DFT results

InAsS (P2_1/m, monoclinic), cadmium atom occupying an indium lattice site, 1 in 8; vdW-DF-cx (remark: doubtful: it includes the strain energy of another functional's geometry); substitutional energy: 0.3 eV